{"compound": "In₃Al₂PSb₄", "space_group": "C2, No. 5", "system": "+3% biaxial strain in the (001) plane", "method": "GW (G₀W₀@r²SCAN)", "calculated E_g^dir [eV]": 0.812}
{"compound": "AsN₉", "space_group": "R-3, No. 148", "method": "HSE06+D3", "calculated E_g^dir [eV]": 4.632, "m_h* (harmonic average over directions) [m_e]": 2.919}
{"compound": "Ca₂CN₂H₂", "space_group": "P-3m1, No. 164", "system": "on the lattice of Sr2CN2H2", "method": "HSE06", "calculated E_g^dir [eV]": 4.673, "m_h* (harmonic average over directions) [m_e]": 1.365, "Voigt–Reuss–Hill shear modulus [GPa]": 19.16, "aggregate Young's modulus Y (VRH) [GPa]": 45.34, "elastic stiffness c11 [GPa]": 45.78, "elastic stiffness c12 [GPa]": 9.55}
{"compound": "In₃VO₇", "space_group": "R3m, No. 160", "system": "+2% biaxial strain in the (0001) plane", "method": "LDA", "calculated E_g^dir [eV]": 2.444}
{"compound": "Na2TaNbO6", "space_group": "R3", "method": "r2SCAN", "calculated E_g^dir [eV]": 3.288}
{"compound": "AgYS₂", "space_group": "R3m, No. 160", "method": "LDA", "calculated E_g^dir [eV]": 2.188}
{"compound": "C₁₀H₆Cl₂N₂S₂", "space_group": "P-1, No. 2", "method": "optB88-vdW", "calculated E_g^dir [eV]": 2.575}
{"compound": "AuCl3", "space_group": "P21/c", "method": "HSE06+D3", "calculated E_g^dir [eV]": 2.710}